Task: estimate the DFT (r2SCAN) result for WCo$_7$ in P$\bar{6}$m2, No. 187.
Answer: shear modulus μ 98 GPa and Young's modulus (Y) 257 GPa

Task: estimate the DFT (r2SCAN) result for V$_6$CoPd in P4/mmm, No. 123.
Answer: shear modulus μ 58 GPa and Young's modulus (Y) 156 GPa

Task: estimate the DFT (r2SCAN) result for YOsB2 in Pnma.
Answer: shear modulus μ 136 GPa and Young's modulus (Y) 338 GPa

Q: What does r2SCAN+rVV10 give for Ba3OTe2 in P4/nmm?
A: The shear modulus μ is 9 GPa and the Young's modulus (Y) is 25 GPa.

Q: What does DFT (r2SCAN) give for CuGaSnS$_4$ in I$\bar{4}$, No. 82?
A: The shear modulus μ is 26 GPa and the Young's modulus (Y) is 65 GPa.

Q: What does DFT (r2SCAN) give for Ag$_2$CuSbTe$_4$ in I$\bar{4}$2m, No. 121?
A: The shear modulus μ is 13 GPa and the Young's modulus (Y) is 35 GPa.

Task: estimate the r2SCAN+U result for Cr$_5$N$_6$ in P6$_3$/mcm, No. 193.
Answer: shear modulus μ 166 GPa and Young's modulus (Y) 400 GPa

Q: What does DFT (r2SCAN) give for Hf3TiN2 in Pm?
A: The shear modulus μ is 108 GPa and the Young's modulus (Y) is 275 GPa.

Task: estimate the DFT (r2SCAN) result for MgNb$_2$Al$_4$ in I4/mmm, No. 139.
Answer: shear modulus μ 49 GPa and Young's modulus (Y) 127 GPa

Task: estimate the DFT (r2SCAN) result for Al$_2$GeS in I$\bar{4}$2d, No. 122.
Answer: shear modulus μ 38 GPa and Young's modulus (Y) 97 GPa

Q: What does DFT (r2SCAN) give for Hf$_2$BeB$_3$ in Pmm2, No. 25?
A: The shear modulus μ is 217 GPa and the Young's modulus (Y) is 491 GPa.

Task: estimate the DFT (r2SCAN) result for Pr$_2$Zn$_6$Si$_3$ in P$\bar{6}$2m, No. 189.
Answer: shear modulus μ 63 GPa and Young's modulus (Y) 153 GPa